Simulation summary

With r²SCAN, we obtain for a N_i center in Al1 N1 a binding energy of one added N atom of -4.82 eV, a volume that one added N atom takes up of 10.7 Å³ and a change of the cell's net moment with one N atom added of 1 μB.
Calculations on a N_i center in Al3 Fe4 (I4/mmm) with r²SCAN yield a binding energy of one added N atom of -0.11 eV, a volume that one added N atom takes up of 7.9 Å³ and a change of the cell's net moment with one N atom added of 0.42 μB.
Calculations on a N_i center in Ni5 Si2 (Cccm) with r²SCAN yield a binding energy of one added N atom of -1.37 eV, a volume that one added N atom takes up of 7.8 Å³ and a change of the cell's net moment with one N atom added of 0.00 μB.
Calculations on a N_i center in Cu1 Ni3 (I4/mmm) with r²SCAN yield a binding energy of one added N atom of -0.75 eV, a volume that one added N atom takes up of 7.9 Å³ and a change of the cell's net moment with one N atom added of -1.84 μB.
With r2SCAN+rVV10, we obtain for a N_i center in ordered Cd0.5Zn0.5Te (I-42d) a binding energy of one added N atom of -3.36 eV, a volume that one added N atom takes up of 9.8 Å³ and a change of the cell's net moment with one N atom added of 1 μB.
Calculations on a N_i center in C4 Nb4 Ta1 (I4/m) with r²SCAN yield a binding energy of one added N atom of 1.91 eV, a volume that one added N atom takes up of 3.2 Å³ and a change of the cell's net moment with one N atom added of 0.00 μB.
Calculations on a N_i center in La1 Mn1 Si2 (Cmcm) with r²SCAN yield a binding energy of one added N atom of 0.21 eV, a volume that one added N atom takes up of 5.9 Å³ and a change of the cell's net moment with one N atom added of 0.14 μB.
Calculations on a N_i center in Ga4 Rh5 Ta1 (P4/mmm) with r²SCAN yield a binding energy of one added N atom of 1.22 eV, a volume that one added N atom takes up of 6.7 Å³ and a change of the cell's net moment with one N atom added of 0.00 μB.